{"compound": "AuNi₄Tm", "space_group": "F-43m", "method": "DFT-HSE06", "electronic density of states near the Fermi level (within about 0.4 eV) [states/eV per atom]": 0.802, "spin polarization near EF [%]": -81.37, "max. atomic spin moment ms [μB]": 1.341}
{"compound": "In₂Zn₃Ge₃N₈", "space_group": "Cmm2", "system": "neutral zinc-on-germanium antisite (Zn_{Ge}) (site 1 of 2), 32-atom supercell", "method": "HSEsol", "electronic density of states near the Fermi level (within about 0.4 eV) [states/eV per atom]": 0.177}
{"compound": "CoTeI", "space_group": "Pmmn", "system": "neutral iodine-on-tellurium antisite (I_{Te}), 24-atom supercell", "method": "rVV10", "electronic density of states near the Fermi level (within about 0.4 eV) [states/eV per atom]": 0.606, "spin polarization near EF [%]": -4.45, "net spin magnetisation per cell [μB]": 1.455, "max. atomic spin moment ms [μB]": 0.328}
{"compound": "Al₃Rh₂Fe", "space_group": "P4/mmm", "system": "neutral iron-on-rhodium antisite (Fe_{Rh}), 24-atom supercell", "method": "rMS-RPBEl", "electronic density of states near the Fermi level (within about 0.4 eV) [states/eV per atom]": 0.367, "spin polarization near EF [%]": -25.04, "net spin magnetisation per cell [μB]": 2.064, "max. atomic spin moment ms [μB]": 1.880}
{"compound": "AlB2-type yttrium diboride", "system": "chromium atom occupying an yttrium lattice site (Cr_{Y}), 1 out of 8", "method": "DFT-PBEsol", "electronic density of states near the Fermi level (within about 0.4 eV) [states/eV per atom]": 0.301, "spin polarization near EF [%]": -5.66, "net spin magnetisation per cell [μB]": 0.811, "max. atomic spin moment ms [μB]": 1.091}
{"compound": "Ni₂DyGe₂", "space_group": "I4/mmm", "method": "DFT-HSE06", "electronic density of states near the Fermi level (within about 0.4 eV) [states/eV per atom]": 0.438, "spin polarization near EF [%]": -6.47, "max. atomic spin moment ms [μB]": 5.069}
{"compound": "Pt3Se4", "space_group": "R-3m", "system": "neutral Pt vacancy (next to 6 Se), 28-atom cell", "method": "r2SCAN+rVV10", "electronic density of states near the Fermi level (within about 0.4 eV) [states/eV per atom]": 0.422}
{"compound": "TaHfK₂O₆", "space_group": "Fm-3m", "system": "lanthanum atom occupying a potassium lattice site (La_{K}), 1 out of 8", "method": "HISS", "electronic density of states near the Fermi level (within about 0.4 eV) [states/eV per atom]": 0.242}
{"compound": "Ag₂₅Ge₂", "space_group": "R-3m", "system": "two widely spaced dopants", "method": "OFR2", "remark": "doubtful", "electronic density of states near the Fermi level (within about 0.4 eV) [states/eV per atom]": 0.240}
{"compound": "Pd3Te2Se2", "space_group": "Cm", "method": "vdW-DF-cx", "electronic density of states near the Fermi level (within about 0.4 eV) [states/eV per atom]": 0.436}
{"compound": "Au₆BaSi₈", "space_group": "R-3", "method": "MS-B86bl", "electronic density of states near the Fermi level (within about 0.4 eV) [states/eV per atom]": 0.343}
{"compound": "manganese aluminum", "space_group": "Pm-3m", "method": "WC", "electronic density of states near the Fermi level (within about 0.4 eV) [states/eV per atom]": 0.977, "spin polarization near EF [%]": -77.01, "max. atomic spin moment ms [μB]": 1.835, "experiment": "MnAl (τ, P4/mmm): ordered moment = 1.94 μB (for Mn)"}